crystal & system & theory & remark & result \\
\hline
N DB with two Si back bonds near the Si$_3$N$_4$/GaN interfaces on the polar faces & 5.5 Å into the amorphous Si3N4 from interface 1, the Ga face, (0001), of GaN against Si3N4, total charge 0, reaction: N• + H2 → N-H + H & r²SCAN & one path at one site in one model; the released atom ends up bonded, not free; the start is hardly a minimum; not checked against measurements & energy of the initial state with respect to the neutral dangling bond plus free H$_2$ 1.10 eV \\
SiO$_2$ on (001)-oriented Si (structure model 4) & Si dangling bond (backed by three Si, a centre of the Pb family) near the interface, 1.3 Å into the Si from interface 1, total charge 0, reaction: Si• + H2 → Si-H + H & RPBE & one path at one site in one model; the released atom ends up bonded, not free; the same calculation in HSE06 missed its lab check & energy of the initial state with respect to the neutral dangling bond plus free H$_2$ 0.73 eV; energy of the transition state with respect to the neutral dangling bond plus free H$_2$ 1.18 eV; energy of the final state with respect to the neutral dangling bond plus free H$_2$ 0.80 eV; ΔE of reaction, isolated reactants to isolated products 1.33 eV \\
Si_2O≡Si• defect near the interface of the La-doped HfO$_2$/SiO$_2$/Si(001) stack & 0.4 Å into the Si from interface 4, the lower (001) face of Si against SiO2, total charge 0, reaction: Si• + H2 → Si-H + H & r²SCAN & one path at one site in one model; the released atom ends up bonded, not free; the same calculation in HSE06 missed its lab check & energy of the initial state with respect to the neutral dangling bond plus free H$_2$ -0.04 eV; energy of the transition state with respect to the neutral dangling bond plus free H$_2$ 0.99 eV; energy of the final state with respect to the neutral dangling bond plus free H$_2$ -0.55 eV; ΔE of reaction, isolated reactants to isolated products 1.00 eV \\
silicon dangling bond back-bonded to three carbon atoms near the interface of SiO$_2$ with the (11$\bar{2}$0) face of 4H-SiC & 0.8 Å into the 4H-SiC from interface 1, total charge 0, reaction: Si• + H2 → Si-H + H & HSE & one path at one site in one model; this method missed its lab check & energy of the initial state with respect to the neutral dangling bond plus free H$_2$ 0.12 eV; energy of the transition state with respect to the neutral dangling bond plus free H$_2$ 0.81 eV; energy of the final state with respect to the neutral dangling bond plus free H$_2$ 0.74 eV; ΔE of reaction, isolated reactants to isolated products 0.66 eV \\
Si_2Ge≡Si• center near the nitrided SiO$_2$/Si$_{0.75}$Ge$_{0.25}$(110) interface (Si$_{0.75}$Ge$_{0.25}$ strained to match Si) & 0.6 Å into the Si0.75Ge0.25 from interface 1, total charge 0, reaction: Si• + H2 → Si-H + H & HISS & one path at one site in one model; the released atom ends up bonded, not free; an end point may not be fully relaxed; the same calculation in HSE06 missed its lab check & energy of the initial state with respect to the neutral dangling bond plus free H$_2$ 0.26 eV; ΔE of reaction, isolated reactants to isolated products 1.04 eV \\
•Ge≡Ge3 defect near the GeO$_2$/Ge(001) interface in model 2 & 0.2 Å into the Ge from interface 2, total charge 0, reaction: Ge• + H2 → Ge-H + H & r²SCAN & one path at one site in one model; the released atom ends up bonded, not free; not checked against measurements & energy of the initial state with respect to the neutral dangling bond plus free H$_2$ 0.17 eV; energy of the transition state with respect to the neutral dangling bond plus free H$_2$ 1.59 eV; energy of the final state with respect to the neutral dangling bond plus free H$_2$ 0.32 eV; ΔE of reaction, isolated reactants to isolated products 1.64 eV \\